Computed values

monoclinic HfO2 in P21/c, interstitial Rh, net spin 1 μB at charge 0 and 0 μB at charge -1 by r2SCAN meta-GGA (remark: one charge is never the lowest (negative U); this method missed its lab check) => ε(-/0) − Ev 3.15 eV, Ec − ε(-/0) 1.44 eV
beta-trisilicon tetranitride, Au interstitial, net magnetization 0 μB (q = +1), 1 μB (q = 0) by DD-r²SCAN (remark: from an extrapolated curve; such barriers missed their lab check, and real ones can be far lower) => classical activation energy for electron capture at charge +1, from the CC diagram 1.16 eV
cubic aluminium antimonide, B atom occupying a Sb lattice site, 1×10²⁰ cm⁻³ of defects in the -2 charge state, neglecting phonon-carrier scattering by PBEsol (partly with r²SCAN force constants) + T-matrix and Boltzmann transport (remark: the same calculation in r2SCAN missed its lab check on dopants that give free carriers; the defect's scattering is probably a little low) => avg. phonon-defect relaxation rate 1/τ_def (f = 0.5 THz) 0.087 ns⁻¹, avg. phonon-defect relaxation rate 1/τ_def (f = 1 THz) 1.7 ns⁻¹, avg. phonon-defect relaxation rate 1/τ_def (f = 1.5 THz) 19 ns⁻¹, avg. phonon-defect relaxation rate 1/τ_def (f = 2 THz) 88 ns⁻¹, avg. phonon-defect relaxation rate 1/τ_def (f = 3 THz) 190 ns⁻¹
amorphous InGaZnO4 of low density (5.53 g/cm³), O vacancy holding two H (charge +1; as two H on metals; the missing O was bonded to 1 Ga and 2 Zn; nearest metals Zn at 1.8 Å, Ga at 2.2 Å, Zn at 2.5 Å, Zn at 3.3 Å and Ga at 3.7 Å) by HSE06 hybrid DFT (remark: not checked against measurements; a learned potential made the glass; the structure isn't a minimum in HSE06) => energy with respect to the mean of the two adjacent charge states (positive means this state is never stable) 2.49 eV
clean (110) surface of tungsten, Cl atom (in Cl3W; bonded to W, and to 2 W of the surface) of reacted WCl5 (split into Cl3W (on W) and 2 × Cl (on W)), coverage 0.88 × 10¹⁴ cm⁻² by r²SCAN ΔSCF on r²SCAN+rVV10 geometries (remark: its lab check passed, but had no case like this; other products may be lower) => Cl 2p3/2 BE (vs. EF, one-point calibration to experiment) 199.51 eV
an O vacancy in amorphous In-Ga-Zn oxide (In:Ga:Zn = 3:1:1), 168-atom sample no. 8, Fermi level at the conduction band minimum, against ½O2 by HSE06 hybrid DFT (remark: a learned potential made the glass; not checked against measurements) => defect formation energy at the lowest-energy site, q = +2 1.17 eV, defect formation energy at the lowest-energy site, q = 0 2.54 eV
anatase TiO2 in I41/amd, interstitial Fe by r2SCAN meta-GGA (remark: this charge state isn't settled) => shortest Fe–O separation, defect charge +6 1.73 angstrom, shortest Fe–O separation, defect charge +2 1.96 angstrom
isolated system of one neutral aluminum atom and one neutral antimony atom, lowest-lying state found, central collision (b = 0), energy in the centre-of-mass frame by scalar-relativistic LDA (remark: not checked against measurements) => distance of closest approach at 1 eV 1.842 angstrom, distance of closest approach at 3 eV 1.745 angstrom, distance of closest approach at 10 eV 1.553 angstrom, distance of closest approach at 30 eV 1.303 angstrom, distance of closest approach at 100 eV 1.014 angstrom, distance of closest approach at 300 eV 0.783 angstrom
RhSi in Pnma, off-center O on Si's site by PBEsol + defect scattering theory (remark: not checked against measurements; only the initial slope, as a whole at.% may add far less) => orientationally averaged specific residual resistivity (dilute limit) 310 μΩ cm per at.%
Ru in P63/mmc, solute Mo on the (0001) surface, unreconstructed, with the B step (close-packed, with a triangular microfacet), on the vicinal (01-19) surface with terraces 10.5 Å wide on average, between A and B steps in turn, one Mo per 8.1 Å of step, with Mo as an adatom on the terrace, in an hcp hollow by RPBE on rescaled PBEsol geometries => μ(Mo) 0.0 μB
perovskite SrTiO₃ with 1 Ga_Ti and 1 Nb_Ti substitutions in 4 formula units, lowest arrangement found, stress-free, space group P4/m, pseudocubic axes a ≤ b ≤ c, single domain at 0 K and fixed strain by DFT-LDA (remark: the same calculation in r2SCAN+rVV10 missed its lab check; functionals disagree on whether it's polar; omits the quantum motion that keeps real SrTiO3 non-polar) => large-signal εr (E ∥ b, ±1 MV/cm) 95.8, induced polarisation along the b axis at 1 MV/cm 8.40 μC/cm2, Wst (1 MV/cm, E ∥ b) 3.76 J/cm³
gaseous RuEt, name: ethylruthenium by ωB97M-V//ωB97X-D3(BJ) (remark: a species has a lower, rearranged form) => cation relaxation energy (E_rearranged − E_neutral geometry) -0.79 eV
Mo(110) with one threefold-site O atom per two top-layer Mo atoms (2×1 periodicity), C atom (bonded to H, 2 C and Mg; C-C 1.41 to 1.42 Å, C-Mg 2.48 Å; one of 5 alike) of intact adsorbed MgCp2, coverage 0.89 × 10¹⁴ cm⁻² by r²SCAN ΔSCF on r²SCAN+rVV10 geometries (remark: its lab check passed, but had no case like this; partly dissociated, with a bond stretched by over 18%) => C 1s BE (vs. EF, one-point calibration to experiment) 283.75 eV
β-moly disilicide, P interstitial by DD-RSH-CAM => shortest P–Si separation, defect charge -1 2.11 angstrom
an antiparallel bilayer of SnS2 on H-MoTe2 in AbA AcB stacking, sites lettered from the bottom, anions in capitals, strained to a common lattice by rev-vdW-DF2 (remark: not checked against measurements; rough, as the gap is nearly or fully closed; sensitive to the choice of valence shells) => ΔE_tot w.r.t. AbA BaC stacking 93.97 meV per unit cell, interlayer distance between facing atomic planes 3.876 angstrom
isolated system of one neutral titanium atom and one neutral cobalt atom, lowest-lying state found, classical elastic scattering, repulsive part of the interaction, vs. relative kinetic energy by scalar-relativistic CCSD(T) (remark: not checked against measurements; less sure, as one determinant describes the pair poorly) => transport cross section at 100 eV 2.86 Å², transport cross section at 300 eV 1.79 Å², transport cross section at 1000 eV 0.995 Å², transport cross section at 3000 eV 0.509 Å²